Computed values

## free pair of neutral boron and niobium atoms, lowest electronic state found, relative to the separated-atom limit
scalar-relativistic MP2 results
remark: not checked against measurements
interaction energy ΔE_int at 0.125 Å: 9542.6 eV
interaction energy ΔE_int at 0.15 Å: 6889.8 eV
interaction energy ΔE_int at 0.2 Å: 4021.4 eV
interaction energy ΔE_int at 0.25 Å: 2612.4 eV
interaction energy ΔE_int at 0.3 Å: 1767.6 eV
interaction energy ΔE_int at 0.35 Å: 1215.6 eV

## InGaZnO4 (space group P2/m), Si on Ga's site next to a vacancy of Zn, Ga and Zn ordered in rows, charge 0, spin 1/2, about C1 symmetry, nucleus: Zn with 4 O at 1.97 to 1.99 Å, 1.99 Å from the atom with the most spin
r2SCAN on HSE06 geometries results
remark: this charge is never the stable one; the isotropic part lacks core polarization
a_iso(⁶⁷Zn): -16.3 MHz
b(⁶⁷Zn) (hyperfine convention A∥ = a + 2b): -1.55 MHz

## wurtzite AlN co-doped with Ca (16.7% of cation sites) and Zr (16.7% of cation sites), σ = 0, monodomain, single SQS configuration, Al32Ca8Zr8N48
r2SCAN meta-GGA results
remark: not checked against measurements
e33: 1.67 C/m2
e31: -0.75 C/m2
e15: -0.32 C/m2
thin-film piezoelectric stress constant e31,f (clamped): -1.60 C/m2

## beta-Ga2O3, vanadium incorporated on the Ga sublattice, charge +2, on the Ga site with 4 O at 1.84 to 1.87 Å, atom: O with 1 V at 1.73 Å and 1 Ga at 2.11 Å, 1.7 Å from the defect
r2SCAN ΔSCF results
remark: such values missed their lab check
O 1s BE shift referenced to the same crystallographic site in the pristine host: 1.04 eV
O 1s core-level binding energy shift relative to the average over O sites in the perfect crystal: 1.15 eV
initial-state contribution to the O 1s core-level shift relative to the same site in the perfect crystal: 1.50 eV
core-hole screening component of the oxygen 1s XPS chemical shift vs. the same crystallographic site in the defect-free crystal: -0.46 eV

## Ru(0001)-p(2×2)-O (θ = 1/4, hcp sites), adsorbed product of the step SiMe3(NMe2) → SiMe3* + NMe2*, adsorbed at an areal density of 0.99/nm²
r2SCAN on r2SCAN+rVV10 geometries results
remark: the product may have lower forms
Φ (with adsorbate): 3.98 eV

## amorphous phase of In-Ga-Zn-O with 1:3:2 cation stoichiometry, O atom (of those within 4 Å) whose 1s level changes most at an O vacancy (charge +2)
LAK on r2SCAN geometries results
remark: such values missed their lab check; a learned potential made the glass; some sites include a lasting rearrangement of the glass
3-site mean of the magnitude of C_Q = eQV_zz/h for O-17 bound to 1 In and 2 Ga: 4.95 MHz
size of the quadrupole coupling C_Q of ¹⁷O (mean over the 3 sites where it's bonded to 1 In, 2 Ga and 1 Zn): 2.21 MHz

## α-quartz O2Si, complex of B incorporated on the Si sublattice and interstitial Cu, charge -1, spin 1/2, about C2 symmetry, nucleus: O with 2 Si at 1.61 to 1.62 Å, 3.39 Å from the atom with the most spin, mean of 2 alike
HSE06 hybrid DFT results
remark: this charge is never the stable one
smallest-magnitude principal value of the ¹⁷O hyperfine tensor: -4.91 MHz
intermediate-magnitude principal value of the ¹⁷O hyperfine tensor: -4.98 MHz
¹⁷O principal hyperfine coupling constant (largest in magnitude): -7.11 MHz
A_iso^core(¹⁷O): 0.29 MHz

## gas-phase reaction SiMe3Cl + NH3 → SiMe2Cl(NH2) + CH4
ωB97M(2)//PBE0-D3(BJ) results
ΔrH(298 K): -63.1 kJ mol⁻¹